Simulation summary

r²SCAN+SOC predicts that Hf4Se7Te [P3m1, trigonal] has a calculated bandgap energy of 0.0 eV.
HSE12 predicts that Co2Pt4AuPd [P4mm] has a magnetization M of 0.7 Bohr magnetons per atom.
LDA predicts that Ti3Co2Cu [P4/mmm, tetragonal] has a formation energy of -0.3 eV per atom.
HSE06+D3 predicts that chlorotrifluoromethane [Cmc2_1, orthorhombic] (at 3 GPa) has a V/N of 14 Å³/atom.
r²SCAN predicts that SrZnBiH [P3m1, trigonal] has a calculated minimum direct energy gap of 0.879 eV.
LDA predicts that LiMgBN2 [I-4m2, tetragonal] has a C13 of 67.14 GPa, a C33 of 165.1 GPa, a C44 of 6.89 GPa, a ν_H of 0.387, a longitudinal wave velocity of the polycrystalline aggregate of 7.667 km/s and an aggregate shear-wave velocity V_S of 3.293 km/s.
HSE06+D3 predicts that sulfur dioxide [P4_2/mbc, tetragonal] has a calculated minimum direct energy gap of 6.267 eV.
SevenNet-l3i5 (machine-learned potential) gives RbBrF2 [R-3m, rhombohedral] (remark: doubtful: it relaxed to a cell whose proportions differ from the given one's by over 8%; without LO-TO splitting) a highest Γ-point phonon frequency of 365 cm⁻¹.